First-principles data

compound; space group; functional; volume per atom [Å³ per atom]
CuSb₃Sr₂Zn₂; #194; PBEsol; 26